First-principles data

TASK gives an O vacancy with added N near the interface of monoclinic HfO₂(001) on amorphous SiO₂ (0.6 Å from interface 1 on the amorphous SiO₂ side) (remark: one site in one model; the defect moves or rebonds away from this site; includes a wider rearrangement of the stack; the same calculation in HSE06 missed its lab check) an ε(+1/-1) − E_VBM (monoclinic HfO₂) of 1.94 eV.